DFT results

| Compound | Space group | System | Method | Remark | Calculated VBM–CBM gap [eV] |
|---|---|---|---|---|---|
| Sc5AgS8 | F-43m | +1% biaxial strain in the (111) plane | SCAN+rVV10 | - | 1.71 |
| CdSn5Te6 | C2/m | +3% biaxial strain in the (001) plane | HSE06 | - | 0.00 |
| Ca2Ga2O5 | Ima2 | +1% biaxial strain in the (001) plane | evGW0@r2SCAN | - | 4.28 |
| Ag2ZnGa2S5 | Cm | -1.5% biaxial strain in the (001) plane, other dimensions held | PBEsol+D3(BJ) | - | 0.57 |
| Na7Ag5Sb4O16 | P2 | - | DD-RSH-CAM | - | 3.11 |
| titanium monoselenide | P63/mmc | on the lattice of TiPo | r2SCAN+SOC | - | 0.00 |
| TiMo2Si3Ge3 | C2 | +2.4% uniaxial strain along [010], other dimensions held | LDA | - | 0.00 |
| LiLa2FeO6 | R-3 | +0.75% uniaxial strain along [0001] | HISS | not the ground state | 3.03 |